DFT results

Formula & Space group & Functional & Result \\
\hline
NaTl2MoF6 & Fm-3m & r2SCAN+U & Tl 6s orbital occupancy per atom 1.9; centroid of the occupied Tl 6s PDOS (E$_{VBM}$ = 0) -3.43 eV; Tl 6p orbital occupancy per atom 0.4; centroid of the occupied Tl 6p PDOS (E$_{VBM}$ = 0) -4.43 eV; Mo 4d orbital occupancy per atom 3.9; centroid of the occupied Mo 4d PDOS (E$_{VBM}$ = 0) -2.43 eV \\
C$_{13}$H$_{11}$BrO$_{2}$ & P2$_{1}$ & r2SCAN+rVV10 & E above hull 214 meV atom⁻¹; cohesive energy 5.06 eV per atom; crystal density 1.79 g/cc \\
PbGa$_{2}$Cl$_{2}$F$_{6}$ & P$\bar{3}$m1 & r2SCAN+rVV10 & E above hull 147 meV atom⁻¹; cohesive energy 3.95 eV per atom; crystal density 3.98 g/cc; DFT+SOC formation energy -2.356 eV per atom \\
Sr$_{6}$Co$_{5}$O$_{15}$ & C2 & r2SCAN+U & net magnetization 0.04 Bohr magnetons per atom \\
TiPtZn & Cmcm & r²SCAN & N(E$_{F}$) with SOC 0.42 per eV per atom; atomization energy per atom with SOC 4.54 eV per atom \\
SrAg$_{2}$GaGe & Imm2 & r²SCAN & average Bader volume of Sr 19.4 Å3; average Bader volume of Ag 23.0 Å3; average Bader volume of Ga 19.9 Å3; average Bader volume of Ge 23.8 Å3 \\
NaFe2F6 & P42nm & r2SCAN+U & pressure coefficient of the band gap dE_g/dP -23.2 meV/GPa; computed band gap volume deformation potential 1.86 eV; computed dE_g^dir/d ln V 2.69 eV; logarithmic volume derivative of the magnetic moment 0.06; bulk modulus −V(∂P/∂V) 80.3 GPa \\
Cs$_{2}$BaCaBr$_{6}$ & Pmmn & r2SCAN+rVV10 & Cs 5p orbital occupancy per atom 6.0; centroid of the occupied Cs 5p PDOS (E$_{VBM}$ = 0) -6.72 eV; Ba 5p orbital occupancy per atom 6.0; centroid of the occupied Ba 5p PDOS (E$_{VBM}$ = 0) -10.83 eV; Br 4p orbital occupancy per atom 5.8; centroid of the occupied Br 4p PDOS (E$_{VBM}$ = 0) -0.87 eV \\
ScMgIrPd & P4mm & r²SCAN & scandium 3d density of states at the Fermi energy per eV per scandium atom 0.23; iridium 5d density of states at the Fermi energy per eV per iridium atom 0.17; palladium 4d density of states at the Fermi energy per eV per palladium atom 0.064 \\
SrNi$_{4}$C$_{2}$ & Cmmm & r²SCAN & cell volume per atom 12.2 A^3/atom \\
Ti$_{5}$Mo$_{4}$Pd & P4/mmm & r²SCAN & cell volume per atom 15.7 A^3/atom \\
Hf$_{2}$TeSe$_{3}$ & P$\bar{3}$m1 & r2SCAN+rVV10 & basal-plane hole effective mass 0.18 m_0; hole effective mass along c 3.6 m_0 \\
K$_{2}$NaH$_{2}$Cl & P4/mmm & HSE06 & computed min. direct gap 3.42 eV; computed E$_{gap}$ with SO coupling 3.42 eV \\
Mg$_{6}$Cd$_{2}$Ga & P$\bar{6}$2m & r²SCAN & spectral width of the hyperbolic regime 0.00 eV; average interband ε₂ between 800 and 2500 nm 68 \\
Na6WN4 & P63mc & r²SCAN & nearest-neighbour bond length d(W–N) 1.87 Å; nearest-neighbour bond length d(Na–N) 2.44 Å \\
In$_{3}$Bi$_{2}$ & C2/c & r2SCAN+rVV10 & average Bader charge of In 0.22 e; average Bader charge of Bi -0.32 e \\
Pr$_{2}$(HPO$_{3}$)$_{3}$·H$_{2}$O & P2$_{1}$/c & r²SCAN & energy separation between the two highest valence bands 0.00 eV \\
CuIrF6 & P-1 & HSE06 & computed min. direct gap 2.11 eV \\
Tl$_{4}$Pr$_{3}$DyS$_{8}$ & R$\bar{3}$m & r2SCAN+rVV10 & nearest-neighbour bond length d(Dy–S) 2.77 Å; nearest-neighbour bond length d(Pr–S) 2.85 Å; nearest-neighbour bond length d(Tl–S) 3.21 Å \\
ScVTe$_{2}$O$_{8}$ & P2$_{1}$/c & r2SCAN+rVV10 & electron effective mass 2.70 m_0 \\
CsNa$_{2}$CuO$_{2}$ & Pnnm & r²SCAN & unsigned quadrupole coupling constant (QCC) of Na 7.61 MHz; highest pure quadrupole resonance frequency of sodium 3.85 MHz; V$_{zz}$ at the Cu nucleus -10.9 ×10²¹ V/m²; EFG asymmetry parameter η at the Cu site 0.10; unsigned quadrupole coupling constant (QCC) of Cu 57.8 MHz; highest pure quadrupole resonance frequency of copper 28.9 MHz \\
Sc$_{2}$MgInC & P4/mmm & r²SCAN & interband imaginary permittivity ε″ at 3 eV 15; interband imaginary permittivity ε″ at 5 eV 7.0 \\
Cs$_{2}$Th(BO$_{3}$)$_{2}$ & R$\bar{3}$m & r²SCAN & computed smallest same-k valence-to-conduction gap with SOC 4.80 eV \\
LaWO$_{4}$F & C2/m & r²SCAN & average Bader volume of La 18.1 Å3; average Bader volume of W 11.9 Å3; average Bader volume of O 18.2 Å3; average Bader volume of F 17.7 Å3 \\